Computed values

Au3Lu3Sb4 (I-43d) was studied in r2SCAN, where its electron DOS mass m_de equals 0.64 m_e, its effective density of states in the conduction band at 300 K equals 1.3e+19 cm^-3, its ΔE to next CB equals 0.00 eV, its effective hole mass equals 0.76 m_e, its m_h* (DOS) equals 3.7 m_e and its effective density of states for holes at T = 300 K equals 1.8e+20 cm^-3. Within r²SCAN+rVV10, LaPbRbBr6 (P-31c) is found to have an electron DOS mass m_de of 33 m_e, an effective density of states in the conduction band at 300 K of 4.8e+21 cm^-3, a ΔE to next CB of 0.00 eV, an effective hole mass of 11 m_e, a m_h* (DOS) of 15 m_e and an effective density of states for holes at T = 300 K of 1.4e+21 cm^-3. MgAcLaO4 (Cmcm) was studied in r2SCAN, where its electron DOS mass m_de equals 0.56 m_e, its effective density of states in the conduction band at 300 K equals 1e+19 cm^-3, its ΔE to next CB equals 1.50 eV, its effective hole mass equals 1.7 m_e, its m_h* (DOS) equals 5.4 m_e and its effective density of states for holes at T = 300 K equals 3.2e+20 cm^-3. Ca4Sb2S (I4/mmm) was studied in r²SCAN+rVV10, where its electron DOS mass m_de equals 0.41 m_e, its effective density of states in the conduction band at 300 K equals 6.6e+18 cm^-3, its ΔE to next CB equals 0.08 eV, its effective hole mass equals 0.43 m_e, its m_h* (DOS) equals 0.52 m_e and its effective density of states for holes at T = 300 K equals 9.4e+18 cm^-3. Within r²SCAN+rVV10, C16H17NO5S (P-1) is found to have an electron DOS mass m_de of 13 m_e, an effective density of states in the conduction band at 300 K of 1.2e+21 cm^-3, a ΔE to next CB of 0.11 eV, an effective hole mass of 11 m_e, a m_h* (DOS) of 7.3 m_e and an effective density of states for holes at T = 300 K of 4.9e+20 cm^-3. Within r2SCAN, AcH(CN2) (Cmcm) is found to have an electron DOS mass m_de of 1.3 m_e, an effective density of states in the conduction band at 300 K of 3.8e+19 cm^-3, a ΔE to next CB of 0.29 eV, an effective hole mass of 1.5 m_e, a m_h* (DOS) of 4.9 m_e and an effective density of states for holes at T = 300 K of 2.7e+20 cm^-3. CrCuAgF6 (C2/c) was studied in r²SCAN+U, where its electron DOS mass m_de equals 18 m_e, its effective density of states in the conduction band at 300 K equals 2e+21 cm^-3, its energy offset of the next same-spin conduction band equals 0.00 eV, its effective hole mass equals 9.9 m_e, its m_h* (DOS) equals 7.2 m_e and its effective density of states for holes at T = 300 K equals 4.9e+20 cm^-3. Within r²SCAN+rVV10, ZrCdCs2S4 (Fddd) is found to have an electron DOS mass m_de of 0.46 m_e, an effective density of states in the conduction band at 300 K of 7.9e+18 cm^-3, a ΔE to next CB of 0.17 eV, an effective hole mass of 3.6 m_e, a m_h* (DOS) of 11 m_e and an effective density of states for holes at T = 300 K of 9.4e+20 cm^-3. CoFr3Br5 (I4/mcm) was studied in r²SCAN+U+rVV10, where its electron DOS mass m_de equals 8.2 m_e, its effective density of states in the conduction band at 300 K equals 5.9e+20 cm^-3, its energy offset of the next same-spin conduction band equals 0.00 eV, its opposite-spin CB edge relative to the overall CB minimum equals 1.14 eV, its effective hole mass equals 3.3 m_e and its m_h* (DOS) equals 7.7 m_e. Tl3SO4F (P-43m) was studied in r2SCAN, where its electron DOS mass m_de equals 0.33 m_e, its effective density of states in the conduction band at 300 K equals 4.7e+18 cm^-3, its ΔE to next CB equals 1.24 eV, its effective hole mass equals 1.1 m_e, its m_h* (DOS) equals 2.3 m_e and its effective density of states for holes at T = 300 K equals 8.6e+19 cm^-3. Within r2SCAN, LiNaK2O2 (Ibam) is found to have an electron DOS mass m_de of 0.45 m_e, an effective density of states in the conduction band at 300 K of 7.5e+18 cm^-3, a ΔE to next CB of 1.01 eV, an effective hole mass of 4.0 m_e, a m_h* (DOS) of 5.3 m_e and an effective density of states for holes at T = 300 K of 3.1e+20 cm^-3. Sb2Te2S (R-3m) was studied in r²SCAN+rVV10, where its electron DOS mass m_de equals 0.11 m_e, its effective density of states in the conduction band at 300 K equals 8.8e+17 cm^-3, its ΔE to next CB equals 0.37 eV, its effective hole mass equals 0.16 m_e, its m_h* (DOS) equals 0.14 m_e and its effective density of states for holes at T = 300 K equals 1.3e+18 cm^-3. Within r²SCAN+U+rVV10, HgVSbCl6 (P312) is found to have an electron DOS mass m_de of 6.5 m_e, an effective density of states in the conduction band at 300 K of 4.2e+20 cm^-3, an energy offset of the next same-spin conduction band of 1.61 eV, an opposite-spin CB edge relative to the overall CB minimum of 1.46 eV, an effective hole mass of 3.4 m_e and a m_h* (DOS) of 3.9 m_e. Within r²SCAN+U, CoYSr2O6 (I4/mmm) is found to have an electron DOS mass m_de of 29 m_e, an effective density of states in the conduction band at 300 K of 4e+21 cm^-3, an energy offset of the next same-spin conduction band of 0.00 eV, an effective hole mass of 1.7 m_e, a m_h* (DOS) of 2.7 m_e and an effective density of states for holes at T = 300 K of 1.1e+20 cm^-3. Within r²SCAN+rVV10, Hg4MgS5 (P3m1) is found to have an electron DOS mass m_de of 0.060 m_e, an effective density of states in the conduction band at 300 K of 3.7e+17 cm^-3, a ΔE to next CB of 0.51 eV, an effective hole mass of 1.1 m_e, a m_h* (DOS) of 1.4 m_e and an effective density of states for holes at T = 300 K of 4.2e+19 cm^-3. KPmIn2I6 (R3) was studied in r²SCAN+rVV10, where its electron DOS mass m_de equals 4.6 m_e, its effective density of states in the conduction band at 300 K equals 2.5e+20 cm^-3, its ΔE to next CB equals 0.00 eV, its effective hole mass equals 1.0 m_e, its m_h* (DOS) equals 1.0 m_e and its effective density of states for holes at T = 300 K equals 2.5e+19 cm^-3. Within r²SCAN+rVV10, Rb2SeBr4Cl2 (I4/mmm) is found to have an electron DOS mass m_de of 1.1 m_e, an effective density of states in the conduction band at 300 K of 2.8e+19 cm^-3, a ΔE to next CB of 1.15 eV, an effective hole mass of 1.2 m_e, a m_h* (DOS) of 2.9 m_e and an effective density of states for holes at T = 300 K of 1.2e+20 cm^-3. Fe2NiBr8 (C2/m) was studied in r²SCAN+U+rVV10, where its electron DOS mass m_de equals 9.4 m_e, its effective density of states in the conduction band at 300 K equals 7.2e+20 cm^-3, its energy offset of the next same-spin conduction band equals 0.00 eV, its effective hole mass equals 5.7 m_e, its m_h* (DOS) equals 6.2 m_e and its effective density of states for holes at T = 300 K equals 3.9e+20 cm^-3. PuTh2Na3N6 (C2/m) was studied in r2SCAN, where its electron DOS mass m_de equals 1.8 m_e, its effective density of states in the conduction band at 300 K equals 5.9e+19 cm^-3, its energy offset of the next same-spin conduction band equals 0.18 eV, its opposite-spin CB edge relative to the overall CB minimum equals 0.26 eV, its effective hole mass equals 1.2 m_e and its m_h* (DOS) equals 1.6 m_e. BiAg3F6 (P21/c) was studied in r2SCAN, where its electron DOS mass m_de equals 3.5 m_e, its effective density of states in the conduction band at 300 K equals 1.7e+20 cm^-3, its ΔE to next CB equals 0.19 eV, its effective hole mass equals 1.9 m_e, its m_h* (DOS) equals 4.1 m_e and its effective density of states for holes at T = 300 K equals 2.1e+20 cm^-3. AcSbS3 (P21/m) was studied in r²SCAN+rVV10, where its electron DOS mass m_de equals 0.55 m_e, its effective density of states in the conduction band at 300 K equals 1e+19 cm^-3, its ΔE to next CB equals 0.34 eV, its effective hole mass equals 0.91 m_e, its m_h* (DOS) equals 1.9 m_e and its effective density of states for holes at T = 300 K equals 6.8e+19 cm^-3. Within r2SCAN, FeAsP (P2/m) is found to have an electron DOS mass m_de of 2.3 m_e, an effective density of states in the conduction band at 300 K of 8.9e+19 cm^-3, a ΔE to next CB of 0.36 eV, an effective hole mass of 1.3 m_e, a m_h* (DOS) of 1.5 m_e and an effective density of states for holes at T = 300 K of 4.7e+19 cm^-3. FeMnSbO6 (P42nm) was studied in r²SCAN+U, where its electron DOS mass m_de equals 6.4 m_e, its effective density of states in the conduction band at 300 K equals 4.1e+20 cm^-3, its energy offset of the next same-spin conduction band equals 0.00 eV, its effective hole mass equals 1.7 m_e, its m_h* (DOS) equals 1.7 m_e and its effective density of states for holes at T = 300 K equals 5.4e+19 cm^-3. AlRbBr4 (Pnma) was studied in r²SCAN+rVV10, where its electron DOS mass m_de equals 0.37 m_e, its effective density of states in the conduction band at 300 K equals 5.7e+18 cm^-3, its ΔE to next CB equals 0.44 eV, its effective hole mass equals 3.4 m_e, its m_h* (DOS) equals 7.6 m_e and its effective density of states for holes at T = 300 K equals 5.3e+20 cm^-3. CaB4O6F2 (P-1) was studied in r2SCAN, where its electron DOS mass m_de equals 0.67 m_e, its effective density of states in the conduction band at 300 K equals 1.4e+19 cm^-3, its ΔE to next CB equals 1.38 eV, its effective hole mass equals 14 m_e, its m_h* (DOS) equals 20 m_e and its effective density of states for holes at T = 300 K equals 2.2e+21 cm^-3. C12H20N2O2 (C2/c) was studied in r²SCAN+rVV10, where its electron DOS mass m_de equals 8.0 m_e, its effective density of states in the conduction band at 300 K equals 5.7e+20 cm^-3, its energy offset of the next same-spin conduction band equals 0.00 eV, its opposite-spin CB edge relative to the overall CB minimum equals 2.49 eV, its effective hole mass equals 33 m_e and its m_h* (DOS) equals 13 m_e. TlP2 (P21/c) was studied in r²SCAN+rVV10, where its electron DOS mass m_de equals 0.80 m_e, its effective density of states in the conduction band at 300 K equals 1.8e+19 cm^-3, its ΔE to next CB equals 1.03 eV, its effective hole mass equals 0.33 m_e, its m_h* (DOS) equals 0.79 m_e and its effective density of states for holes at T = 300 K equals 1.7e+19 cm^-3. Within r2SCAN, ThNd2S5 (Pnma) is found to have an electron DOS mass m_de of 0.70 m_e, an effective density of states in the conduction band at 300 K of 1.5e+19 cm^-3, a ΔE to next CB of 0.40 eV, an effective hole mass of 0.98 m_e, a m_h* (DOS) of 1.5 m_e and an effective density of states for holes at T = 300 K of 4.7e+19 cm^-3. Within r²SCAN+rVV10, C12H16O3 (P-1) is found to have an electron DOS mass m_de of 8.9 m_e, an effective density of states in the conduction band at 300 K of 6.6e+20 cm^-3, a ΔE to next CB of 0.06 eV, an effective hole mass of 28 m_e, a m_h* (DOS) of 15 m_e and an effective density of states for holes at T = 300 K of 1.5e+21 cm^-3. YSb3O9 (P21/m) was studied in r2SCAN, where its electron DOS mass m_de equals 0.41 m_e, its effective density of states in the conduction band at 300 K equals 6.6e+18 cm^-3, its ΔE to next CB equals 1.58 eV, its effective hole mass equals 14 m_e, its m_h* (DOS) equals 24 m_e and its effective density of states for holes at T = 300 K equals 3e+21 cm^-3. Sn2TlLiBr6 (R3) was studied in r²SCAN+rVV10, where its electron DOS mass m_de equals 0.77 m_e, its effective density of states in the conduction band at 300 K equals 1.7e+19 cm^-3, its ΔE to next CB equals 0.03 eV, its effective hole mass equals 0.44 m_e, its m_h* (DOS) equals 0.42 m_e and its effective density of states for holes at T = 300 K equals 6.8e+18 cm^-3. Within r2SCAN, GaLiCl4 (P21/c) is found to have an electron DOS mass m_de of 0.72 m_e, an effective density of states in the conduction band at 300 K of 1.5e+19 cm^-3, a ΔE to next CB of 0.26 eV, an effective hole mass of 7.3 m_e, a m_h* (DOS) of 8.1 m_e and an effective density of states for holes at T = 300 K of 5.8e+20 cm^-3.